First-principles data

crystal; space group; theory; energy of formation [eV per atom]
KTlAl2Cl8; #65; PET-MAD-S 1.6 (machine-learned potential); -1.68